r2SCAN molecular dynamics predicts that one impact of a neutral 6.8 eV Xe atom on bare Pt(111) (incident at 30° from the normal, on a line that passes 1.18 Å from Pt at the top and 1.58 Å from Pt at the top, slab at 0 K, depths below the host's highest atom, negative above it) (remark: one trajectory, not a mean) has an E_k(slab) after 369.2 fs of 2.03 eV.
r2SCAN molecular dynamics gives one impact of a neutral 8 eV He atom on bare W(100) (incident along the normal, on a line that passes 0.42 Å from W at the top and 1.76 Å from W 1.5 Å below the top, slab at 0 K, depths below the host's highest atom, negative above it) (remark: one trajectory, not a mean) an E_k(slab) after 20.2 fs of 0.49 eV, an E_k(slab) after 23.7 fs of 0.49 eV, an E_k(slab) after 27.1 fs of 0.47 eV, an E_k(slab) after 30.6 fs of 0.45 eV, an E_k(slab) after 34 fs of 0.42 eV and an E_k(slab) after 79.2 fs of 0.13 eV.
r2SCAN molecular dynamics predicts that one impact of a neutral 25 eV Ar atom on Si(100)-(2×1), with one Cl on each dimer atom (incident along the normal, on a line that passes 1.91 Å from Si 1.2 Å below the top and 0.14 Å from Si 2.5 Å below the top, slab at 0 K, depths below the host's highest atom, negative above it) (remark: one trajectory, not a mean) has an E_k(slab) after 557.2 fs of 2.77 eV.
r2SCAN molecular dynamics predicts that one impact of a neutral 35 eV Ar atom on HfO2(-111) (monoclinic, fluorinated, 18.3 F/nm²) (normally incident, aimed 1.14 Å from F at height 1.0 Å and 1.30 Å from Hf at depth 0.5 Å, substrate temperature 0 K, depths relative to the highest substrate atom, negative above it) (remark: one trajectory, not a mean) has an E_k(slab) after 188.7 fs of 12.58 eV and an E_k(slab) after 272 fs of 9.35 eV.